Cu₃ZrZn₂ (P-3m1) by LDA (remark: doubtful: it includes the strain energy of another functional's geometry) => energy relative to the composition-weighted average of CuZr and CuZn in their Pm-3m forms -27.36 meV/atom